Computed values

O interstitial near the amorphous HfO$_2$/amorphous InGaZnO$_4$ interface, 0.5 Å into the amorphous HfO2 from interface 1, bonded to 1 O + 1 Zn at charge +2, bonded to 1 Hf + 1 In + 1 Zn at charge -2 by HSE06 (remark: one site in one model; its depth differs with its charge) => net spin moment (charge state -1) 1 μB, length of the O atom's shortest bond, to Zn (charge state -1) 2.064 Å, intrinsic atomic orbital (IAO) charge of the O atom (charge state -1) -0.64 e, largest Hirshfeld spin of one atom, on O (charge state -1) 0.77 μB